r²SCAN shifted to the HSE06 gap predicts that SSeZn2 (P-4m2) has a static refractive index n(0) of 2.37, an electronic contribution to the dielectric constant of 5.64, an index of refraction at 589 nm of 2.50, a Δn (long-wavelength limit) of 0.003, a birefringence Δn at 589 nm of 0.002 and an Abbe coefficient of 13.

r2SCAN gives O6PbSrTe (P-31c) a VB1–VB2 splitting of 0.00 eV.

r²SCAN+rVV10 predicts that Cl6HfOS (P2_1/c) has a ⟨q_Bader⟩(Hf) of 2.51 e, a ⟨q_Bader⟩(O) of -1.33 e, a ⟨q_Bader⟩(S) of 1.72 e and a ⟨q_Bader⟩(Cl) of -0.48 e.

r2SCAN predicts that Ti5Ta2Rh (Fmm2) has a hyperbolic spectral bandwidth Δ(ħω) of 0.00 eV and a mean imaginary part of the interband dielectric function from 800 to 2500 nm of 55.